| formula | system | functional | lowest Wiberg bond order from Sc to the ligand's carboxyl O | highest Wiberg bond order from Sc to the ligand's carboxyl O | Wiberg bond order from Sc to the ligand's alcohol OH | lowest Wiberg bond order from Sc to water | highest Wiberg bond order from Sc to water |
|---|---|---|---|---|---|---|---|
| [Sc(C4H4O6)(H2O)4]⁺ in aqueous solution | pentagonal bipyramidal, singlet, ligand bound by 1 alcohol OH and 2 carboxyl O, protonated at alcohol O and coordinated alcohol O; ligand, in any protonation state: L-tartrate | ωB97M-V/SMD//B3LYP-D4 with no outer waters | 0.44 | 0.52 | 0.28 | 0.33 | 0.34 |